First-principles data

Q: What does HSE06-D3(BJ)//r2SCAN+rVV10 give for the reaction Ru(cymene)(chd) → Ru(cymene)* + chd (with further changes of bonds; Ru(cymene)(chd) = (1,3-cyclohexadiene)(p-cymene)ruthenium) on amorphous SiO2 with 4.1 OH per nm² (1.45 nm² cell) (remark: r2SCAN+rVV10 missed its lab check on barriers; a lower path may exist; one patch of a glass that a learned potential made; other bonds change too; the products lie above the transition state; the saddle may be that of another motion; the slab has a lower form)?
A: The activation energy from the adsorbed state is 1.93 eV and the apparent activation energy relative to the separated reactants is 0.56 eV.

Q: What does r2SCAN+rVV10 give for the reaction GaCl3(g) + H* → GaCl2* + HCl(g) (exchange with a surface group; the molecule's Cl atom bonds to the surface group's H atom, and the rest of the molecule stays on the surface) at a surface Ga atom on GaN(0001) with adsorbed H (H on three top atoms in four, 1.05 nm² cell) (remark: not checked against measurements; a lower path may exist)?
A: The activation barrier relative to the adsorbed state is 1.62 eV, the TS energy vs. separated reactants is -0.06 eV and the reverse barrier from the adsorbed products is 1.18 eV.

Q: What does HSE06-D3(BJ)//r2SCAN+rVV10 with a ωB97M-V cluster correction give for the reaction GeH4(g) + Cl* → H* + GeH3Cl(g) (exchange with a surface group; the two bonds swap partners) at a surface Ge atom on Cl-covered Ge(111) (1.25 nm² cell) (remark: not checked against measurements)?
A: The activation barrier relative to the adsorbed state is 2.02 eV, the TS energy vs. separated reactants is 1.85 eV, the reverse barrier from the adsorbed products is 2.15 eV and the overall kinetic barrier for reaction and desorption (largest cumulative climb between any state and a later one) is 2.02 eV.

Q: What does HSE06-D3(BJ)//r2SCAN+rVV10 give for the reaction Mo(CO)6 → MoC6O6(NH2)* (in which the surface's Si-N bond parts, with what it took from the surface in brackets) on amorphous Si$_3$N$_4$ film surface with NH$_2$ and NH site densities of 4.3 and 4.3 nm⁻², respectively (1.16 nm² cell) (remark: r2SCAN+rVV10 missed its lab check on barriers; its edge-sharing tetrahedra may be unusually reactive; one patch of a glass that a learned potential made; the slab has a lower form)?
A: The activation energy from the adsorbed state is 1.55 eV and the apparent activation energy relative to the separated reactants is 0.88 eV.